Simulation summary

According to HSE06+D3(BJ), a dangling O bond (O bonded to only one Si) near the amorphous SiO2/single-layer MoS2 interface (0.8 Å into the amorphous SiO2 from interface 2) (remark: one site in one model; a metastable level; includes a wider rearrangement of the stack; this method missed its lab check) has a transition level above valence band of monolayer MoS2 (+1/0) of 1.04 eV and a transition level above valence band of monolayer MoS2 (0/-1) of 0.68 eV.

According to r2SCAN+rVV10, a vacant O site near the amorphous Al2O3/monolayer MoS2 interface (2.6 Å into the amorphous Al2O3 from interface 2, at a site bonded to 3 Al) (remark: one site in one model; a nearby site is lower; a lower state of another sort isn't counted; not converged with the cell's size; a lower structure may be missing; the same calculation in HSE06 missed its lab check) has a transition level above valence band of monolayer MoS2 (+2/+1) of 1.38 eV.